{"formula": "VSrTlS₄", "sg": "P2₁/m, No. 11", "xc": "r2SCAN+rVV10", "bulk modulus B [GPa]": 25}
{"formula": "GaIn₆Mg", "sg": "P4/mmm, No. 123", "xc": "r²SCAN", "plasma frequency ωp [eV]": 7.86, "Fermi velocity vF (rms) [×10⁵ m/s]": 12.8, "electrical resistivity times electron MFP [×10⁻¹⁶ Ω m²]": 10.7, "ωp,min [eV]": 7.63, "maximum plasma frequency [eV]": 7.97, "figure of merit ρλ along the optimal transport axis [×10⁻¹⁶ Ω m²]": 10.4}